Simulation summary

[WC] AlLiRbCsH₆ [#156] (remark: doubtful: it includes the strain energy of another functional's geometry): energy of mixing from Rb2LiAlH6 and Cs2LiAlH6 in the P-3m1 structure = 2.635 meV/atom